First-principles data

According to DFT (r2SCAN), carbon interstitial solute in the (112)[1-10] symmetric tilt grain boundary of the θ-CuAl2 phase (one solute per 0.83 nm² of boundary area) (remark: not checked against measurements) has a segregation energy from an interstitial site in bulk CuAl2 (negative if bound) (most stable site) of -0.30 eV.